Calculations on AlCuNi2 (P4/mmm) with LDA (remark: without LO-TO splitting) yield a highest zone-center phonon frequency of 341 cm-1.
With r2SCAN, we obtain for CoCN2 (P63/mmc) (-2% biaxial strain in the (0001) plane) (remark: without LO-TO splitting) a highest zone-center phonon frequency of 1991 cm-1.